Calculated properties

indium gallium arsenide In$_{2}$GaAs$_{3}$ (space group P$\bar{4}$m2) by vdW-DF3-opt2 → E$_{f}$ -0.21 eV atom⁻¹
CCrFe$_{2}$Sn (space group P4/mmm), -2% equibiaxial strain in (001) by MACE-MPA-0 (machine-learned potential) → E$_{strain}$ 13.07 meV atom⁻¹, ⟨σ$_{∥}$⟩ (tension positive) -9.340 GPa
barium hafnium oxide Ba$_{2}$HfO$_{4}$ (space group I4/mmm) by BEEF-vdW → elastic constant C$_{33}$ 178.2 GPa, elastic constant C$_{44}$ 46.25 GPa, ν$_{H}$ 0.268, v$_{L}$ (polycrystal) 5.100 km s⁻¹, polycrystalline shear wave velocity 2.871 km s⁻¹, θ$_{D}$ from elastic constants 369.2 K
CdI2-type nickel dioxide, initial symmetry C2/m by DFT-r2SCAN (remark: doubtful: it includes the strain energy of another functional's geometry) → E$_{f}$ -0.85 eV atom⁻¹